ωB97X-D3(BJ) run on gaseous PO2(OH), name: hydroxodioxophosphorus finished: shortest centre–ligand P–O bond distance = 1.448 angstrom, longest P–O distance from the central atom to a ligand = 1.576 angstrom, smallest angle between two P–O bonds at the same P atom = 113 degrees, largest O–P–O bond angle = 134 degrees